Simulation summary

compound; functional; remark; log10 of the forward rate constant in s⁻¹ (200 °C); log10 of the forward rate constant in s⁻¹ (300 °C); log10 of the forward rate constant in s⁻¹ (400 °C); log10 of the backward rate constant in s⁻¹ (300 °C, per site at unit coverages)
decomposition of surface-bound SiH2 to surface-bound SiH and hydrogen adatom on Mo(321); harmonic transition-state theory on rev-vdW-DF2; "this method missed its lab check on barriers; the saddle is mainly another motion than the bond's breaking"; 11.2; 11.5; 11.7; 6.8